1. C49-titanium disilicide: LAK density of electronic states g(E) within roughly 0.2 eV on either side of the Fermi level 0.239 states/eV per atom, energy per atom referenced to the Fddd structure -19.43 meV/atom